Simulation summary

Compound, Symmetry, System, Functional, Remark, Result
IrAlCu6, "P4/mmm, No. 123", -, DFT (PBEsol), -, bulk modulus K 181 GPa
Rh2PtIn, I4/mmm, -, PET-MAD-S 1.6 (machine-learned potential), -, bulk modulus K 203 GPa
SnNiSb, "F-43m, No. 216", -, DFT (LDA), -, D(E) averaged from about 0.2 eV below to about 0.2 eV above E_F 0.607 states/eV per atom; average electron speed at the Fermi level 6.760 10⁵ m/s; C11 158.5 GPa; C12 66.87 GPa; C44 -7.53 GPa
PdNi2Al, "P4/mmm, No. 123", uniaxial strain ∥ [001]: -1%, HISS, -, D(E) averaged from about 0.2 eV below to about 0.2 eV above E_F 0.283 states/eV per atom; spin polarization around the Fermi energy -3.56 %; maximum spin magnetic moment on a single atom 1.006 μ_B; strain energy per atom 67.33 meV/atom; tension-positive uniaxial stress 7.097 GPa
anti-Ruddlesden–Popper Ca4Bi2O, -, [001]–[110] shear strain: +4.5%, PBE0, -, calculated band gap 2.01 eV
Ge4Si3C, Pm, -, DFT (r2SCAN), -, formation enthalpy 0.30 eV per atom
elpasolite K2LiAlH6, -, (001)-plane biaxial strain: -0.8%, DFT (r2SCAN), -, strain energy per atom 0.268 meV/atom; average in-plane stress (σ_xx + σ_yy)/2 (tensile > 0) -0.466 GPa
In3AlN3Sb, P3m1, -, PET-OMat-S (machine-learned potential), -, C44 27.68 GPa; Poisson's ratio ν_H in the Hill approximation 0.345; v_L (polycrystal) 4.494 km/s; S-wave velocity of the polycrystalline material 2.187 km/s; elastic Debye temperature θ_D 274.8 K
CsIrS2, "P-3m1, No. 164", -, DFT (PBEsol), -, static dielectric constant κ 12.4
RbIF2, "P63/mmc, No. 194", -, DFT (PBEsol), -, formation enthalpy -1.95 eV per atom
LiSrAs, "P4/nmm, No. 129", -, DFT (r2SCAN), -, theoretical density 4.019 g/cm³; average nearest-neighbor distance 2.864 Å; unit-cell parameter a 4.475 Å; c 6.993 Å; average nearest-neighbor distance at the 4-coordinate As site 2.710 Å
Be2Zn4S2Te3Se, "C2, No. 5", -, vdW-DF3-opt1, -, electron effective mass m* 0.16 m0
InSiS3, "P-31m, No. 162", (0001)-plane biaxial strain: +0.5%, DFT (LDA), -, lowest zone-center optical phonon frequency (negative if imaginary) 51.24 cm^-1
AlCu, P6/mmm, -2.4% uniaxial strain along [1-100], SevenNet-0 (machine-learned potential), -, strain energy per atom 2.806 meV/atom; tension-positive uniaxial stress -2.408 GPa
TiRu, "Cmmm, No. 65", -, DFT (PBEsol), -, resistivity ρ at 300 K 11.1 micro-ohm cm
MgAl2SnO6, "P-3m1, No. 164", -, r2SCAN+D3(BJ), -, V/N 11.0 Å³ per atom
Y2BiO2, I4/mmm, +2.4% biaxial strain in the (100) plane, DFT (r2SCAN), -, D(E) averaged from about 0.2 eV below to about 0.2 eV above E_F 0.121 states/eV per atom; average in-plane stress (σ_xx + σ_yy)/2 (tensile > 0) 2.538 GPa
TiAlC2, P-6m2, -, hybrid DFT (HSE06), without LO-TO splitting, ω_max(Γ) 650 cm^-1
Sr2LaAgF8, I4/mmm, -, PET-MAD-S 1.6 (machine-learned potential), -, formation enthalpy -3.82 eV per atom
Y2IrCuC, "P4/mmm, No. 123", lattice parameters set to Y2IrAuC values, DFT (PBEsol), -, ρλ figure of merit for c-axis transport 16.69 10⁻¹⁶ Ω m²
Y4InGaN6, "P2/m, No. 10", -, DFT (PBEsol), doubtful, "orientationally averaged electronic relative permittivity ε_r,∞ 9.436; directionally averaged long-wavelength refractive index 3.072"
CdHg2Zn2Se5, "I-4m2, No. 119", -, CAM-B3LYP, -, "calculated direct gap E_g,dir 3.220 eV"
alpha′-Ag3In, "Pm-3m, No. 221", -, HSEsol, -, lowest zone-center optical phonon frequency (negative if imaginary) 99.17 cm^-1
A15 Mo3Ir, -, "under uniaxial strain of +2% in the [111] direction, other dimensions fixed", DFT (LDA), -, D(E) averaged from about 0.2 eV below to about 0.2 eV above E_F 1.174 states/eV per atom
BeCd2S3, "P3m1, No. 156", -, hybrid DFT (HSE06), -, "calculated direct gap E_g,dir 2.531 eV"
CaAg2S2, "P-3m1, No. 164", -, hybrid DFT (HSE06), -, calculated band gap 1.87 eV
InAl5N4P2, "P3m1, No. 156", lattice parameters set to GaAl5N4P2 values, hybrid DFT (HSE06), -, D(E) averaged from about 0.4 eV below to about 0.4 eV above E_F 0.084 states/eV per atom
SbNO, "P32, No. 145", -, DFT (PBEsol), doubtful: two programs disagree under PBEsol, mean κ_lat (T = 300 K) 1.684 W/(m·K); κ_L perpendicular to c at 300 K 1.363 W/(m·K); c-axis lattice thermal conductivity at 300 K 2.326 W/(m·K); average κ_L at 300 K (isotopically pure) 1.686 W/(m·K)
InAl2Te3, "C2/m, No. 12", -, r2SCAN+D4, -, electron effective mass m* 0.43 m0
LaPdGaN, "P4/nmm, No. 129", -, PET-OMAD-S (machine-learned potential), -, lowest zone-center optical phonon frequency (negative if imaginary) 50.82 cm^-1
Mg2GeO4, I-42m, -, OFR2, -, electron effective mass m* 0.39 m0
Cd4RhCu, I422, -, MS-B86bl, -, calculated band gap 0.00 eV